Task: estimate the r2SCAN result for CrPd2 (P21/m) (+1.2% biaxial strain in the (001) plane).
Answer: magnetic moment 0.0 μB per atom

Task: estimate the r2SCAN result for FeRhAu (P4/nmm).
Answer: magnetic moment 1.2 μB per atom

Q: What does r2SCAN give for KReBr$_{6}$ (R$\bar{3}$, no. 148) (-2% isotropic strain within the (0001) plane)?
A: The magnetic moment is 0.2 μB per atom.

Task: estimate the rev-vdW-DF2 result for TiCo$_{4}$Ir (F$\bar{4}$3m, no. 216).
Answer: magnetic moment 1.0 μB per atom

Q: What does v2-sregTM give for Y$_{2}$CoCuO$_{6}$ (R$\bar{3}$, no. 148)?
A: The magnetic moment is 0.0 μB per atom.

Q: What does r2SCAN+rVV10 give for YInRu2O7 (Imma) (remark: not the ground state)?
A: The magnetic moment is 0.4 μB per atom.

Q: What does rMS-RPBEl give for Mg$_{2}$MnCl$_{6}$ (C2/m, no. 12) (spins antiparallel between neighbouring (001) planes)?
A: The magnetic moment is 0.0 μB per atom.

Q: What does r2SCAN give for UWB$_{4}$ (Cmmm, no. 65) (remark: doubtful)?
A: The magnetic moment is 0.3 μB per atom.

Task: estimate the r2SCAN result for YVNO (P4/mmm, no. 123).
Answer: magnetic moment 0.0 μB per atom

Task: estimate the HSE12s result for Mn$_{3}$HgS$_{4}$ (Pmm2, no. 25) (remark: not the ground state).
Answer: magnetic moment 1.9 μB per atom

Q: What does TM give for TiTaNiAl$_{5}$ (P4/mmm, no. 123)?
A: The magnetic moment is 0.1 μB per atom.

Task: estimate the r2SCAN result for Co$_{3}$PO$_{7}$ (R3m, no. 160) (remark: not the ground state).
Answer: magnetic moment 1.0 μB per atom

Task: estimate the PBEsol result for CrMnPt$_{6}$ (P4/mmm, no. 123) (+2% isotropic strain within the (110) plane).
Answer: magnetic moment 0.8 μB per atom

Q: What does r2SCAN+rVV10 give for TiNbMn$_{4}$ (F$\bar{4}$3m, no. 216) (remark: doubtful)?
A: The magnetic moment is 0.9 μB per atom.

Q: What does HSE06 give for Mg$_{2}$CrN$_{3}$ (C2/c, no. 15)?
A: The magnetic moment is 0.2 μB per atom.

Q: What does LAK give for CrCu3 (Pm-3m) (on the lattice of CrIr3)?
A: The magnetic moment is 1.1 μB per atom.